Computed values

rVV10 gives the point defect Br_{Se} (site 2 of 3) in ordered InSe₀.₅S₀.₅ in P3m1 (1 in 9) a calculated HOMO-LUMO gap of 0.000 eV. PBEsol predicts that the point defect Ga_{Al} in β1-Cu₃Al (1 in 8) has a density of states within about 0.4 eV of the Fermi energy of 0.273 states/eV per atom. PBEsol gives the (101̄0) facet of Au-Zn compound Au₂Zn₃ in P3̄m1 (11.1 Å film) a surface formation energy of 1.25 J/m2. PBEsol gives La3CoAl3Sn2 in P-62m a compression modulus of 72 GPa. PET-OMat-S+D3(BJ) (machine-learned potential) gives In2Ga2AlSb5 in I-4m2 an E_form of -0.05 eV atom⁻¹. HSE06 predicts that the Y-Ag compound YAg₈ in I4/mmm has a density of states within about 0.2 eV of the Fermi energy of 0.332 states/eV per atom. r²SCAN+D3(BJ) predicts that Bi₄Sb₂SeTe₈ in Cm has an a of 22.50 angstrom, a unit-cell parameter b of 4.322 angstrom, a c-axis lattice parameter of 10.74 angstrom, a density of 7.128 g/cc, a mean distance to the closest neighbouring atom of 3.011 angstrom and a β angle of the conventional unit cell of 103.5 degrees. HSE06 predicts that the point defect Mn_{Ga} in chalcopyrite copper gallium telluride (1 in 10) (remark: doubtful) has a net spin magnetic moment per cell of 4 μ_B. PBEsol gives the (101̄0) facet of MgLaNi₂As₂ (magnesium lanthanum nickel arsenide) in P3̄m1 (10.7 Å film) a calculated energy gap of 0.00 eV. r²SCAN gives S substituting for N in Sr3NBi in P63/mmc (1 in 6) an a of 7.376 angstrom, a c-axis lattice parameter of 6.553 angstrom, an avg. dopant–NN distance (6 neighbors) of 2.845 angstrom and a volumetric strain based on volume per atom of 4.084 %. MS1 predicts that the point defect Te_{Se} (site 1 of 4) in TiZr₂TaSe₈ (titanium zirconium tantalum selenide) in C2/m (1 in 16) (remark: doubtful: it includes the strain energy of another functional's geometry) has a substitution energy of 0.54 eV. PBEsol gives the point defect V_{Al} (q = 0) in Zr₅AlSb₃ (zirconium aluminum antimonide) in P6₃/mcm (36-atom cell) a density of states within about 0.4 eV of the Fermi energy of 0.561 states/eV per atom. HSE06 predicts that the (101) surface of MgIn2Se4 in I-42m (15.5 Å film) has a valence band maximum below the vacuum level of 6.53 eV. r²SCAN predicts that the (100) facet of Ru-Ir-Co compound Ru₂Ir₃Co₂ in C2/m (8.7 Å film) has a surface formation energy of 2.53 J/m2. r²SCAN gives the (110) facet of SnPo in F4̄3m (10.2 Å film) a CBM depth below vacuum of 4.21 eV. PBEsol gives La₂GaTe (lanthanum gallium telluride) in R3̄m an elastic stiffness constant C13 of 47.89 GPa, an elastic stiffness constant C33 of 82.47 GPa, an elastic stiffness constant C44 of 45.91 GPa, a Poisson's ratio (Voigt–Reuss–Hill average) of 0.326, a longitudinal wave velocity of the polycrystalline aggregate of 3.650 km/s and an isotropic aggregate VS of 1.856 km/s. HSE06 gives In substituting for Si in Sc2Co3Si in P63/mmc (1 in 6) a substitution energy of 2.58 eV. SevenNet-l3i5+D3(BJ) (machine-learned potential) predicts that RbK₃Ga₄H₄ (rubidium potassium gallium hydride) in Pm has a volume of 21.7 Å³/atom. MACE-MPA-0 (machine-learned potential) predicts that the Co-Pt-Ni compound Co₄Pt₃Ni in Immm (remark: without LO-TO splitting) has a highest phonon wavenumber at q = 0 (without LO–TO splitting) of 216 cm⁻¹. r²SCAN gives a neutral Zn vacancy (site 1 of 2) in Zr4Zn3Al in P4/mmm (32-atom cell, from the pure elements) a formation energy of 1.99 eV. DD-RSH-CAM gives NaAgV₂O₄F₄ in P2/c a calculated maximum bandgap in the neighbourhood of the Fermi energy of 4.739 eV and a calculated HOMO-LUMO gap of 4.739 eV. HSE12s predicts that the (112̄0) facet of RbNbCl₆ (rubidium niobium chloride) in R3̄m (9.6 Å film) has a calculated energy gap of 3.52 eV. HSE06 predicts that the point defect V_{Sn} (q = 0) in ordered Sn₀.₁₂₅Si₀.₃₇₅Ge₀.₅ in Fmm2 (32-atom cell) has a calculated HOMO-LUMO gap of 0.000 eV. r²SCAN+rVV10 gives the (112̄0) facet of La₂CoRhO₆ (lanthanum cobalt rhodium oxide) in R3̄ (11.2 Å film) a magnetic moment per atom of 0.40 μ_B/atom.